First-principles data

formula & case & method & remark & ΔE$_{el}$(separated reactants → TS4, W–O scission) [kJ/mol] & ΔE$_{el}$(separated reactants → product complex) [kJ/mol] \\
\hline
W–O bond cleavage in WO$_{2}$(OH)-OWO$_{2}$OH (a cluster model of WO$_{3}$) by H$_{3}$PO$_{4}$ in aqueous solution & microsolvated by 4 extra waters, 1 mol/L etchant, metal binds the entering ligand first & ωB97M-V/SMD//B3LYP-D4 & this method missed its lab check; includes the metal's uptake of water; the metal may hold too few waters; forms with a further bridge, which can be much lower, were left out & -102.7 & -114.0 \\